Simulation summary

orthorhombic LaScO3(100) with a tetragonal Sn(100) overlayer, coincidence cell 2 was studied in r2SCAN+rVV10, where its shortest film–substrate distance equals 2.19 angstrom and its dipole-induced potential shift at the interface equals 0.978 eV.
Within r2SCAN+rVV10, cubic Si(111) with a wurtzite-stannite Cu2CdSiSe4(010) overlayer is found to have a shortest film–substrate distance of 2.26 angstrom.